WCr2N3 (P-6m2, No. 187) by DFT-PBE → density of states within about 0.2 eV of the Fermi energy 0.706 states/eV per atom
Ag5CuSn2 (Pm, No. 6), biaxially strained by +2.4% in the (001) plane by DFT-r2SCAN → density of states within about 0.2 eV of the Fermi energy 0.273 states/eV per atom, energy difference ΔE with respect to the unstrained lattice 5.981 meV atom⁻¹, mean in-plane stress (negative in compression) 2.164 GPa
CrWN2 (P-3m1, No. 164), -1% uniaxial strain parallel to [0001] by DFT-PBEsol (remark: doubtful) → density of states within about 0.2 eV of the Fermi energy 0.643 states/eV per atom, mean Fermi speed 4.575 10⁵ m/s, energy difference ΔE with respect to the unstrained lattice 2.120 meV atom⁻¹, tension-positive uniaxial stress -7.404 GPa
ordered Cu3Al0.5Ga0.5 (Pmm2, No. 25), at 5 GPa by DFT-PBE → density of states within about 0.2 eV of the Fermi energy 0.309 states/eV per atom
NbWMo5 (Fmm2, No. 42), -0.8% uniaxial strain parallel to [001] by MS2 → density of states within about 0.2 eV of the Fermi energy 0.504 states/eV per atom
YO (F-43m, No. 216), biaxially strained by -2% in the (110) plane by SCAN → density of states within about 0.2 eV of the Fermi energy 0.726 states/eV per atom, mean Fermi speed 4.024 10⁵ m/s
NiAgIn (P3m1) by DFT-PBE → density of states within about 0.2 eV of the Fermi energy 0.490 states/eV per atom
ordered Ge0.125Si0.875 (R3, No. 146), +3.38% shear deformation between [1-100] and [0001] by DFT (LDA) → density of states within about 0.2 eV of the Fermi energy 0.113 states/eV per atom, energy difference ΔE with respect to the unstrained lattice 4.327 meV atom⁻¹, shear stress τ 2.259 GPa
Co2PtPdSi4 (Pm, No. 6) by DFT-PBE → density of states within about 0.2 eV of the Fermi energy 0.260 states/eV per atom
Ga2NP (P3m1, No. 156) by DFT-r2SCAN → density of states within about 0.2 eV of the Fermi energy 0.065 states/eV per atom
LaPt2Si (R-3m, No. 166) by PW91 → density of states within about 0.2 eV of the Fermi energy 0.484 states/eV per atom, mean Fermi speed 5.952 10⁵ m/s
TaPtNi2Si4 (Pm, No. 6) by DFT (LDA) → density of states within about 0.2 eV of the Fermi energy 0.393 states/eV per atom
bcc Fe (Im-3m) by WC → density of states within about 0.2 eV of the Fermi energy 0.979 states/eV per atom, mean Fermi speed 3.971 10⁵ m/s, spin polarisation near the Fermi level 46.44 %, highest spin moment of any atom 2.204 Bohr magnetons [expt.: ordered moment 2.2 μB (bcc, for Fe, 0 K, neutron diffraction)]
ordered PtSi0.25Sn0.75 (Pm, No. 6) by TPSS → density of states within about 0.2 eV of the Fermi energy 0.268 states/eV per atom
BiRuO3 (R3c, No. 161) by DFT-r2SCAN → density of states within about 0.2 eV of the Fermi energy 0.603 states/eV per atom
ordered GaTe0.5S0.5 (R-3m, No. 166) by PW91 → density of states within about 0.2 eV of the Fermi energy 0.423 states/eV per atom, mean Fermi speed 8.462 10⁵ m/s